DFT results

Task: estimate the GGA-PBE result for niccolite (NiAs) (at 2.5 gigapascals).
Answer: cell parameter a 3.629 Å, lattice constant c 5.009 Å, density 7.769 g/cm3, mean NN distance 2.441 Å, minimum distance from As to its nearest neighbors 2.441 Å and distance from arsenic to the furthest atom in its first coordination sphere 2.441 Å
Experimentally, NiAs (nickeline, P63/mmc) at ambient pressure has a = 3.619, c = 5.025 Å and a density of 7.79 g/cm³.

Task: estimate the GGA-PBEsol result for MgSn2O5 (Cmcm) (+2% uniaxial strain parallel to [010]).
Answer: strain-induced change in total energy 3.193 meV per atom and axial stress under uniaxial loading (tensile positive) 4.046 GPa

Task: estimate the PBE+U result for Li14MnFeO9 (P1).
Answer: E_f -2.00 eV atom⁻¹

Task: estimate the r²SCAN result for K2SeBr6 (Fm-3m) (+1% uniaxial strain parallel to [110]).
Answer: calculated lowest direct band-gap energy E_dir 2.240 eV

Task: estimate the PBE+U result for H4CuO2Cl2 (C2/m) (remark: not the ground state).
Answer: largest single-site spin moment (m_max) 0.718 Bohr magnetons

Task: estimate the PET-OMat-S (machine-learned potential) result for CSi5 (P3m1).
Answer: C44 57.99 GPa, polycrystalline Poisson's ratio ν (Hill average) 0.245, empirical Vickers hardness estimate 9.164 GPa, longitudinal wave velocity of the polycrystalline aggregate 8.474 km/s, speed of sound (shear waves, polycrystal) 4.923 km/s and Debye characteristic temperature from elastic data 634.4 K

Q: What does GGA-PBEsol give for Fe3Co2Pd (P4/mmm)?
A: The E_f is -0.01 eV atom⁻¹.

Task: estimate the MACE-MPA-0 (machine-learned potential) result for pyrochlore Pb2Ta2O7 (Fd-3m).
Answer: mean atomic volume 14.3 A^3/atom

Task: estimate the GGA-PBE result for HfAgGa2 (P4/mmm) (-3% biaxial strain in the (001) plane).
Answer: mean atomic volume 17.0 A^3/atom

Q: What does HSE06@PBE give for ZrGe2SiO8 (C2) (+3% biaxial strain in the (001) plane, other dimensions held)?
A: The calculated lowest direct band-gap energy E_dir is 6.283 eV.

Task: estimate the rev-vdW-DF2 result for SnGe3Se4 (Pm) (-1% uniaxial strain along [100]) (remark: doubtful).
Answer: mh* (harmonic average over directions) 0.378 m_e

Task: estimate the PBE+D3(BJ) result for zinc-blende GaN (F-43m) (+0.75% biaxial strain in the (001) plane).
Answer: direction-averaged optical dielectric constant 6.164 and orientationally averaged refractive index in the long-wavelength limit 2.483
In experiments on unstrained GaN (zinc blende, F-43m), the electronic permittivity is 5.35 (single crystal, 300 K). In experiments on unstrained GaN (zincblende, F-43m), the refractive index is 2.25 (at 1550 nm).